DFT results

Y3NiGa3Sn2 (P-62m), (10-10) surface, 12.4 Å film; GGA-PBEsol; E_surf 0.94 J m⁻²
Hf3ZrC2N2 (R3m), (11-20) surface, 8.1 Å film; GGA-PBEsol; E_vac − EF 3.26 eV
TaSn2PtSe8 (Pm), neutral Se vacancy (site 6 of 8), supercell size: 36 atoms; r²SCAN; DOS within ~0.4 eV of EF 0.221 states/eV per atom
MnSeF (P3m1); rev-vdW-DF2; lattice parameter along the a axis 3.358 angstrom; length of lattice vector c 5.376 angstrom; theoretical density 4.835 g/cc; mean NN distance 2.276 angstrom; mean separation ⟨d⟩ between manganese and its 3 closest neighbors 2.169 angstrom
Mg2HfGa5 (I4/mmm); r²SCAN; DOS within ~0.2 eV of EF 0.300 states/eV per atom
AuSi7C8 (Cm), far pair; PET-OMat-S (machine-learned potential); pair binding energy (negative = bound) -1.422 eV
Ta2NbGa2 (P4/mbm); BEEF-vdW; calculated energy band gap 0.00 eV
Ba2ZnNAs (P21/m); MS-PBEl; mean atomic volume 26.6 Å³/atom
La3ScZn4 (P4/mmm); GGA-PBEsol (remark: without LO-TO splitting); highest optical phonon frequency at Γ 187 1/cm
ordered Mg0.5Cd0.5S(11-20) slab (R3m), d_slab = 6.1 Å; GGA-PBEsol; IP 6.01 eV
Zn6SeTe5 (Cm), neutral antisite Se on the Te sublattice (site 4 of 5), relative to the pure elements, supercell of 36 atoms; PET-OMat-S (machine-learned potential); ΔEf -0.35 eV
Sr2Ca3LaTe6 (C2/m), Ba substitutional on Sr, substituted fraction x = 1/6; r²SCAN; substitution energy E_sub 0.00 eV
Ga4TeSeS2 (Pm); r2SCAN+D3(BJ); average electron effective mass 0.30 m_0
VTe2H (R3m); PBEsol+DMFT; calculated energy band gap 0.64 eV
BaNiAuP (P4/nmm); PET-OMat-S (machine-learned potential); E_form -0.71 eV/atom
BaAu2P4 (Fddd), Sn substitutional on P, substituted fraction x = 1/16; HSE; calculated largest gap near EF 0.247 eV; calculated ε(lowest unoccupied) − ε(highest occupied) 0.000 eV